Simulation summary

GGA-PBEsol run on MnB2TiO6 (R-3, no. 148), H_i⁰, relative to the pure elements, supercell of 40 atoms finished: formation energy = 1.25 eV
DFT-LDA run on K2Sb2SeTe3 (P1), neutral Te-on-Se antisite, 32-atom cell, from the pure elements finished: formation energy = 0.34 eV
r²SCAN run on Ru3Sn2S2 (R-3m), neutral H interstitial, 28-atom cell, from the pure elements finished: formation energy = 0.00 eV
vdW-DF2 run on InGa6As7 (Cm), neutral Ga vacancy (site 5 of 6), 42-atom cell, from the pure elements (remark: doubtful: it includes the strain energy of another functional's geometry) finished: formation energy = 1.96 eV
GGA-PBEsol run on Pt2Ta5Ti (P-4m2, no. 115), Ta_Ti⁰, relative to the pure elements, supercell of 32 atoms finished: formation energy = 0.56 eV
HSE run on TiPdNiSn (F-43m), neutral Pd vacancy, 32-atom cell, from the pure elements (remark: doubtful: it includes the strain energy of another functional's geometry) finished: formation energy = 1.36 eV
SevenNet-l3i5 (machine-learned potential) run on Tl3RbI4 (Cmmm, no. 65), V_Rb⁰, relative to the pure elements, supercell of 32 atoms finished: formation energy = 2.50 eV
HSE run on AlPtMo6 (P-4m2, no. 115), V_Pt⁰, relative to the pure elements, supercell of 32 atoms (remark: doubtful: it includes the strain energy of another functional's geometry) finished: formation energy = 3.87 eV
HSE run on Zr3N (R-3c, no. 167), V_N⁰, 32-atom supercell, N-rich conditions (remark: doubtful: it includes the strain energy of another functional's geometry) finished: formation energy = 3.90 eV
DFT-LDA run on SnCd4Se5 (C2/m, no. 12), Sn_Se⁰ (site 1 of 3), relative to the pure elements, supercell of 30 atoms (remark: doubtful: it includes the strain energy of another functional's geometry) finished: formation energy = 1.51 eV
GGA-PBEsol run on VCdI4, neutral V-on-I antisite (next to 1 Cd and 2 V) in a sheet, 36-atom cell, from the pure elements (remark: doubtful) finished: formation energy = 4.49 eV
LAK run on Ir2Ba (P4332, no. 212), O_i⁰, 24-atom supercell, Ir-rich conditions (remark: doubtful: it includes the strain energy of another functional's geometry) finished: formation energy = -1.92 eV